Calculations on C on the O site in β-gallia (space group C2/m) (O site (CN = 3, incl. 2 Ga_tet), net charge +4, off-site C after relaxation, interstitial-vacancy-pair-like) with HSE06 hybrid DFT (remark: rough, as an atom is too loosely held to be harmonic) yield a smallest eigenvalue of the on-site force-constant matrix of C of 12.2 eV/Å², a middle eigenvalue of the on-site force-constant matrix of C of 44.9 eV/Å² and a largest eigenvalue of the on-site force-constant matrix of C of 68.3 eV/Å².

Calculations on hydrogen interstitial defect in a-Ga-Zn-O, Ga/Zn = 5/1 (-1 charge state, H–Ga bond lengths 1.57 Å and 2.10 Å, shortest H···O distance 2.46 Å) with r2SCAN meta-GGA (remark: a learned potential made the glass; this method's wavenumbers just missed their lab check) yield a highest hydrogen mode frequency, harmonic of 1873 1/cm and a Bader atomic charge of H of -0.44 e.

With DD-r²SCAN, we obtain for Ru on the Al site in 2H-aluminum nitride (most stable geometry for each charge state) (remark: not checked against measurements) a P_min (q = +1, E_F at VBM), lowest principal value of the elastic dipole tensor P_ij (P > 0 for expansion) of 3.1 eV, a middle eigenvalue of the elastic dipole tensor, charge state +1, E_F at the valence band maximum (positive for lattice expansion) of 3.1 eV and a P_1 in the +1 charge state for E_F = E_v (elastic dipole principal values ordered P_1 ≥ P_2 ≥ P_3, positive for dilatation of the crystal) of 7.6 eV.

Calculations on the aqueous cleavage of the Si-Si bond of Si(OH)2F-SiH3 (a cluster model of silicon) by HF2⁻ (3 further explicit waters, etchant at 1 mol/L, associative path) with LC-ωPBE-D3(BJ)/SMD//B3LYP-D4 (remark: this method missed its lab check; in ωB97M-V/SMD it lies below a neighboring minimum, so is no barrier from that side) yield a Gibbs free energy change at 25 °C from the isolated reactants to the third transition state (transfer of hydrogen) of 57.2 kJ mol⁻¹.

With rev-vdW-DF2//PBE0-D3(BJ), we obtain for the gas-phase reaction HCOOH → H2O + CO (remark: not checked against measurements) a ΔH_rxn at 298 K of 63.7 kJ mol⁻¹.

With DFT (PBEsol), we obtain for the band of the skeletal bend at CH bonded to two C and Hf (mixed with the bend of CH bonded to two C and Hf; 2 modes per cell) at the reacting site after the step N-H* + Hf(MeCp)2Me(OMe) → N-Hf(MeCp)2(OMe)* + CH4 on β-phase Si3N4 (0001) surface with areal densities of 6.0 NH2/nm² and 6.0 NH/nm² (lateral cell size 1.5 nm²) (remark: not checked against measurements; the product may have lower forms; rough, from few k-points) an absolute IR intensity A per cell (E ∥ surface, both directions summed) of 11 km/mol.

With r2SCAN meta-GGA, we obtain for W on Ti's site in amorphous TiN (mean over sites) (remark: not checked against measurements; a learned potential made the glass) a substitution energy relative to bulk W and bulk Ti of 2.76 eV.

With rev-vdW-DF2//r²SCAN+rVV10, we obtain for the reaction HCOOH → O2CH* + H* (by O-H scission, with the H going to the surface's N) on clean TiN (100) facet (lateral cell area: 1.16 nm²) (remark: not checked against measurements) an energy of the adsorbed products relative to the separated reactants of -1.58 eV.

With CCSD(T)//ωB97X-D3(BJ), we obtain for the gas-phase reaction SiCl3(CH2CH2CH3) + Si(OH)3(Si(OH)3) → Si(OH)3(SiCl2(CH2CH2CH3)) + SiCl(OH)3 (second reactant: a molecular model of an oxygen vacancy, which is an Si-Si bond; surface modeled: silica) (remark: not checked against measurements) a heat of reaction ΔH at 298 K of -16.0 kJ mol⁻¹.

Calculations on a self-supporting film (orientation (110), thickness 0.67 nm) of metallic rhodium (space group Fm-3m) (5 ML thick) with r2SCAN meta-GGA (remark: not checked against measurements; magnetic here, unlike the bulk, perhaps spuriously) yield a formation energy per atom relative to the parent bulk crystal at 0 K of 0.650 eV atom⁻¹ and an energy relative to bulk, normalised to the nominal surface area (T = 0 K) of 2.54 J m⁻².

With a collision-limit estimate on r²SCAN-D4//PBE0-D3(BJ) with Lindemann falloff, we obtain for the gas-phase reaction Al(C2H5)Br2 → Al(CH2)Br2 + CH3 (remark: not checked against measurements) an upper bound on the rate constant as log10(k/s⁻¹), 300 °C, 100 Pa N2 of -10.1.

Calculations on SiBrI3 adsorbed on Si-terminated TaSi2(10-12) with detailed balance with unit sticking on rev-vdW-DF2 (remark: this method missed its lab check on binding energies; some starts fell apart, so it may be short-lived) yield a log10 k_des (s⁻¹) at 200 °C of 9.9, a log10 k_des (s⁻¹) at 300 °C of 11.1 and a log10 k_des (s⁻¹) at 400 °C of 11.9.